DFT results

PBEsol on HSE06 geometries predicts that a vacancy on the O sublattice paired with a Nb-for-Hf substitution (V_O–Nb_Hf) in monoclinic hafnium oxide (charge +2, spin 1/2, on the O site with 3 Hf at a mean 2.08 Å, about C1 symmetry, nucleus: Hf with 7 O at 2.04 to 2.27 Å, 3.42 Å from the atom with the most spin) (remark: hardly checked against measurements for such a metal; the isotropic part lacks core polarization) has an isotropic ¹⁷⁷Hf hyperfine coupling a of 11.8 MHz and an axial ¹⁷⁷Hf hyperfine coupling b (A∥ = a + 2b) of 0.45 MHz.

r2SCAN ΔSCF on r2SCAN+rVV10 geometries gives an O atom (in a molecule with no bond to the surface; bonded to H and C; donating an H bond to O) of intact adsorbed hexafluoroacetylacetone (enol) on amorphous Si3N4 with 4.3 NH2 and 4.3 NH per nm² (coverage 0.86 per nm²) (remark: not checked against measurements; one small patch, and a learned potential made the glass; the surface is metastable, as it has a lower form; at best metastable, as a reacted form is lower; less sure, as electrons probably drifted into a level that the hole pulls down; a charge-transfer final state, so the main line may lie higher) a core-level O 1s binding-energy shift (relative to O bonded to H and C in gaseous Hhfac) of -2.31 eV and a final-state (screening) part of the O 1s shift (relative to O bonded to H and C in gaseous Hhfac) of -1.83 eV.

PBEsol on r2SCAN geometries gives a Rh-for-N substitution (Rh_N) in tetragonal Ta4N3 [I4/mmm] (vacancy-ordered rock-salt structure, lowest-energy inequivalent site) (remark: not checked against measurements) a solution energy (against bulk Rh and N2) of 6.96 eV.

harmonic transition-state theory on r2SCAN+rVV10//rev-vdW-DF2 gives the reaction Ru(cymene)(tmm)* → Ru(cymene)* + tmm* on Ru(0001) precovered with 3.8 NH per nm² (1.59 nm² cell, cymene: p-cymene, tmm: trimethylenemethane) (remark: the same calculation in rev-vdW-DF2 missed its lab check on clean surfaces' barriers; the path may rise further; only an estimate, as no saddle converged; may be too fast, as any rise to the separated fragments isn't counted) a log10 of the forward rate constant in s⁻¹ (200 °C) of -2.6, a log10 of the forward rate constant in s⁻¹ (300 °C) of 0.1, a log10 of the forward rate constant in s⁻¹ (400 °C) of 2.0 and a log10 of the reaction probability per collision from the gas (300 °C, if the layer doesn't block it) of -6.0.

DFT-r2SCAN gives a Cr-for-Al substitution (Cr_Al) in cubic nickel monoaluminide [Pm-3m] (remark: not checked against measurements) a solution energy (against bulk Cr and bulk Al) of 1.61 eV.

ωB97X-D3(BJ) gives gaseous Co(CO)2(NO)(SMe2)⁺ (doublet, cation of: dicarbonyl(dimethyl sulfide)(nitrosyl)cobalt) a shortest Co-C distance (center to ligand) of 1.938 Å, a longest Co-C distance (center to ligand) of 1.963 Å, a Co-N distance of 1.798 Å, a Co-S distance of 2.310 Å, a C-Co-C angle of 99 degrees and a smallest C-Co-N angle of 102 degrees.

HSE06 on r2SCAN geometries gives an O atom (bonded to 1 In, 1 Ga and 2 Zn; 3.64 Å from the defect) at an O vacancy holding two H (charge +2; as one H on metal and a hydroxyl; the missing O was bonded to 2 Ga and 2 Zn; nearest metals Zn at 1.5 Å, Ga at 1.9 Å, Zn at 2.2 Å, Ga at 2.3 Å and Ga at 3.3 Å) in amorphous InGaZnO_x (In/Ga/Zn molar ratio 1/3/2) (remark: such values missed their lab check; a learned potential made the glass) a quadrupole coupling C_Q of ¹⁷O of 3.76 MHz.

HISS predicts that interstitial oxygen near the interface between amorphous Al2O3 and the underlying amorphous SiO2 (at a depth of 2.7 Å in amorphous Al2O3 from interface 1, bonded to 1 Al + 1 Si for q = 0 and to 3 Al for q = -2) (remark: one site in one model; includes a wider rearrangement of the stack; the defect moves or rebonds away from this site; not converged with the cell's size; its depth differs with its charge; the same calculation in HSE06 missed its lab check) has an effective correlation energy U (charge -1) of -1.64 eV.

transition-state theory on RPBE with r2SCAN+rVV10's prefactor predicts that a single W adatom at an A step (with a square microfacet) of Mg(0001) (remark: the same calculation in r2SCAN+rVV10 missed its lab check on barriers; the adatom is metastable, as it's lower once it enters or rearranges the surface) has a rate per path of hopping along the step's foot (25 °C) of 63000 s⁻¹, a rate per path of hopping along the step's foot (100 °C) of 2e+06 s⁻¹, a rate per path of hopping along the step's foot (250 °C) of 1.1e+08 s⁻¹ and a rate per path of hopping along the step's foot (400 °C) of 9.6e+08 s⁻¹.

r2SCAN ΔSCF on r2SCAN+rVV10 geometries predicts that a C atom (in C9H21O3Ti; bonded to H, O and 2 C; C-O 1.45 Å, C-C 1.51 to 1.52 Å; one of 2 alike) of the adsorbed product of the step Ti(OiPr)4 → Ti(OiPr)3* + OiPr* on bare anatase TiO2(101) (coverage 0.86 per nm²) (remark: its lab check passed, but had no case like this; the product may have lower forms) has a core-level C 1s binding energy (from the vacuum level of the adsorbate-free surface, calibrated to one measured line) of 291.95 eV.

r2SCAN with HSE06 band edges predicts that a Ti-for-Zn substitution (Ti_Zn) in cubic Zn4SeS3 [P-43m] (chemically ordered alloy) (remark: a further charge may be stable; this method missed its lab check) has a highest stable charge of 2 e and a lowest stable charge of 0.00 e.

HSE06 at r2SCAN's lattice predicts that the H interstitial (H_i) in theta-alumina (Cs geometry, charge q = +1) has a bond length H-O (at the defect) of 0.969 Å and a distance H···O (to the nearest acceptor that the defect's H faces) of 2.166 Å.

HSE06 ΔSCF on r2SCAN+rVV10 geometries predicts that a C atom (in C5H7O2; bonded to 3 H and C; one of 2 alike) of reacted acetylacetone (enol) (split into C5H7O2 (on Y) and H (on O)) on fluorinated bixbyite Y2O3(111) slab with 3.1 bridge-site F atoms per nm² of surface (θ = 0.52 nm⁻²) (remark: its lab check passed, but had no case like this; other products may be lower) has a core-level C 1s binding energy (from the vacuum level of the adsorbate-free surface, calibrated to one measured line) of 290.10 eV.

HSE06-D3(BJ)//r2SCAN+rVV10 gives the ligand transfer F* + SiCl4 → Cl* + SiFCl3, which hands Cl to a top In atom (originally bonded to 6 F; already with 1 Cl in place of as many F) on (01-12) facet of InF3 (1.17 nm² supercell) (remark: not checked against measurements) an adsorption energy before reaction (negative if bound) of -0.50 eV and a reaction energy (from the separated reactants to the separated products, in the surface's lowest form found) of -0.52 eV.

harmonic transition-state theory on optB88-vdW//rev-vdW-DF2 predicts that the bond-breaking step HCHO* → HCO* + H* on iodine-precovered molybdenum (110), 6.2 I nm⁻² (supercell area of 1.12 nm²) (remark: the same calculation in rev-vdW-DF2 missed its lab check on clean surfaces' barriers; any barrier to entering the layer is left out) has a log10 of the reaction probability per collision from the gas (300 °C, if the layer doesn't block it) of 0.0.

PBEsol ΔSCF on r2SCAN+rVV10 geometries predicts that a Sn atom (bonded to 4 N, and to Si and Ni of the surface) of intact adsorbed Sn(NMe2)4 on bare NiSi(010), in the setting Pnma, whose b is the shortest axis (coverage 0.44 per nm²) (remark: not checked against measurements; the thin slab distorts; the surface is metastable, as it has a lower form; at best metastable, as a reacted form is lower) has a core-level Sn 3d5/2 binding-energy shift (relative to Sn bonded to 4 N in gaseous Sn(NMe2)4, after adding the adsorbate-free surface's work function) of -1.52 eV.